{"formula": "stishovite (silicon(IV) oxide)", "sg": "P4₂/mnm", "case": "N(O), -3.6% (001) epitaxial strain, dopant fraction 1/16", "xc": "DFT (LDA)", "net μ_spin per cell [μB]": 1, "largest on-site spin moment [μB]": 0.283}
{"formula": "monoclinic PdCu₂O₄", "sg": "C2/c", "case": "neutral V(Cu) (site 1 of 2), 28-site supercell", "xc": "DFT (PBEsol)", "remark": "doubtful: the moment doesn't fit the electron count, so bands are partly filled on this k-mesh", "net μ_spin per cell [μB]": 0.862, "largest on-site spin moment [μB]": 0.096}
{"formula": "rhombohedral Al₂PAs", "sg": "R3m", "case": "neutral V(P), +1.2% biaxial strain in the (0001) plane (cubic {111}), 28-atom supercell", "xc": "r2SCAN+rVV10", "net μ_spin per cell [μB]": 1, "largest on-site spin moment [μB]": 0.061}
{"formula": "MgCd2ZnS4", "sg": "P3m1", "case": "Mn substituting for Zn, 1 in 4", "xc": "DFT (r2SCAN)", "net μ_spin per cell [μB]": 5, "largest on-site spin moment [μB]": 4.247}
{"formula": "trigonal MoVS₃Se", "sg": "P3m1", "case": "P(Se), sublattice concentration 1/4", "xc": "PBE+D3(BJ)", "remark": "doubtful", "net μ_spin per cell [μB]": 2.86}
{"formula": "LiNO3", "sg": "R-3c", "case": "neutral N-on-Li antisite, 40-atom cell", "xc": "PBEsol+D3", "net μ_spin per cell [μB]": 2, "largest on-site spin moment [μB]": 1.780}
{"formula": "InGa2Al3N6", "sg": "P3m1", "case": "Si substituting for N (site 6 of 6), 1 in 18", "xc": "DFT (PBEsol)", "net μ_spin per cell [μB]": 1, "largest on-site spin moment [μB]": 0.196}
{"formula": "Mo2S3Te", "sg": "P3m1", "case": "neutral S vacancy (site 2 of 3), 24-atom cell", "xc": "DFT (LDA)", "net μ_spin per cell [μB]": 0.001, "largest on-site spin moment [μB]": 0.000}
{"formula": "cubic Na₆O₂BrCl", "sg": "Fm3̄m", "case": "Se(Br), sublattice concentration 1/4", "xc": "DFT (r2SCAN)", "net μ_spin per cell [μB]": 1, "largest on-site spin moment [μB]": 0.129}
{"formula": "hexagonal InGaSe₂", "sg": "P6̄m2", "case": "Mg(Ga), sublattice concentration 1/8", "xc": "vdW-DF2", "remark": "doubtful", "net μ_spin per cell [μB]": 0.000, "largest on-site spin moment [μB]": 0.000}
{"formula": "monoclinic Al₄PAs₃", "sg": "Cm", "case": "neutral Al(P) (site 2 of 2), 32-site supercell", "xc": "DFT (PBE)", "remark": "doubtful: the moment doesn't fit the electron count, so bands are partly filled on this k-mesh", "net μ_spin per cell [μB]": 1.327, "largest on-site spin moment [μB]": 0.104}
{"formula": "delafossite CuAlO2", "sg": "R-3m", "case": "Cd substituting for Al, 1 in 7", "xc": "DFT (r2SCAN)", "net μ_spin per cell [μB]": 1, "largest on-site spin moment [μB]": 0.136}
{"formula": "GaAlN2", "sg": "Cm", "case": "neutral N vacancy (site 2 of 6), 24-atom cell", "xc": "DFT (PBE)", "remark": "doubtful", "net μ_spin per cell [μB]": 0.291, "largest on-site spin moment [μB]": 0.080}
{"formula": "wurtzite lithium fluoride", "case": "S(F), sublattice concentration 1/18", "xc": "PBE+D3(BJ)", "net μ_spin per cell [μB]": 1, "largest on-site spin moment [μB]": 0.438}
{"formula": "rhombohedral Sc₂Y₂AlN₅", "sg": "R3m", "case": "neutral V(Y) (site 1 of 2), 30-site supercell", "xc": "DFT (PBE)", "remark": "doubtful: the moment doesn't fit the electron count, so bands are partly filled on this k-mesh", "net μ_spin per cell [μB]": 1.659, "largest on-site spin moment [μB]": 0.173}
{"formula": "Y2Sc3N5", "sg": "Immm", "case": "Si substituting for N (next to 4 Sc and 2 Y), 1 in 15", "xc": "DFT (LDA)", "remark": "doubtful", "net μ_spin per cell [μB]": 0.491, "largest on-site spin moment [μB]": 0.083}